DFT results

Formula, Symmetry, System, Theory, Remark, Result
Pd5SY, P4/mmm, -, r2SCAN, -, formation energy -0.63 eV/atom
W2Mo2Ni, P1, +1.5% biaxial strain in the (001) plane, PBEsol, doubtful: it relaxed to a cell whose proportions differ from the given one's by over 8%, volume 14.8 Å³/atom
Bi2S2Se, R3m, -, HSE06+D3(BJ), -, computed band gap 0.89 eV
SbSc3Te2, C2/m, ordered C2/m structure, PET-OMat-S (machine-learned potential), -, shear modulus (Hill average) 28.40 GPa; Young's modulus (Hill average) 73.66 GPa; highest zone-centre vibration of the computed cell 209.1 cm⁻¹; energy relative to the Immm order -1.382 meV/atom; Poisson's ratio (Hill average) 0.297; longitudinal speed of sound in a polycrystal 4.223 km/s
Mo8NbTa, P4/m, -1% equibiaxial strain in (100), CHGNet 0.3.0 (machine-learned potential), -, "energy relative to the unstrained cell 1.778 meV/atom; mean in-plane stress, positive in tension -1.697 GPa"
L12 AlPt3, -, -1% equibiaxial strain in (111), PET-MAD-S 1.6 (machine-learned potential), -, "energy relative to the unstrained cell 3.842 meV/atom; mean in-plane stress, positive in tension -4.164 GPa"
AuClI2Rb4, Cmmm, -, HSE06, -, computed band gap 3.70 eV
NaO2I, C2/c, -, r2SCAN, -, mean electron effective mass 0.55 m_e
Eu2BiSb2, Immm, at 2 GPa, PBEsol, -, density of states within about 0.2 eV of the Fermi level 1.857 states/eV per atom; spin polarisation near the Fermi level 81.29 %; largest spin moment on one atom 6.512 μB
Al3N4Sc, P-43m, -, HSE06, -, lattice constant a 4.496 Å; density 3.324 g/cm³; mean distance to the nearest neighbour 1.932 Å
Fe2Si, P-62m, at a pressure of 3 GPa, mBEEF, doubtful: it relaxed to a cell whose proportions differ from the given one's by over 8%, net magnetic moment 1.40 μB/atom
AuIn3Sc2, P3m1, -, PET-MAD-S 1.6 (machine-learned potential), -, formation energy -0.56 eV/atom
As2BIn2Sb, Imm2, "uniaxial [100] strain of +1%, laterally clamped", PET-MAD-S 1.6 (machine-learned potential), -, "energy relative to the unstrained cell 0.553 meV/atom; uniaxial stress, positive in tension 0.753 GPa"
LaRu2Si2Sr, P4mm, -, PBEsol, -, volume 21.5 Å³/atom
InMg4Pd3, P4/mmm, uniaxial strain ε = +1.2% along [001], PBEsol, -, "density of states within about 0.2 eV of the Fermi level 0.326 states/eV per atom; energy relative to the unstrained cell 0.155 meV/atom; uniaxial stress, positive in tension 0.110 GPa"
NaO3Ru, R-3m, -, LAK, doubtful: it includes the strain energy of another functional's geometry, formation energy -1.35 eV/atom
Co3NiSi6Ta2, R3m, at a pressure of 6 GPa, r2SCAN, -, density of states within about 0.4 eV of the Fermi level 0.323 states/eV per atom
SiV7, I4/mmm, -, LAK, -, density of states within about 0.2 eV of the Fermi level 1.199 states/eV per atom
Sn2Pb9Si5, R3m, -, PBEsol, -, volume 27.3 Å³/atom
Ag2Pd3, P4/mmm, -, HSEsol, -, density of states within about 0.2 eV of the Fermi level 0.441 states/eV per atom
MoS2Se2Te2W2, P3m1, +1.5% equibiaxial strain in (0001), SevenNet-0+D3(BJ) (machine-learned potential), -, volume 21.3 Å³/atom
CoRh3Sb4S4, R3, on the lattice of CoRh3As4S4, rSCAN, -, hole mass (harmonic mean over directions) 0.374 m_e
BaHOBr, P63mc, on the lattice of SrHOBr, optB88-vdW, -, elastic constant C33 104.7 GPa; elastic constant C44 10.89 GPa; Poisson's ratio (Hill average) 0.427; longitudinal speed of sound in a polycrystal 3.818 km/s; transverse speed of sound in a polycrystal 1.365 km/s; elastic Debye temperature 169.7 K
AsCl5, C2/m, -, r2SCAN+D3(BJ), -, computed smallest direct gap 1.540 eV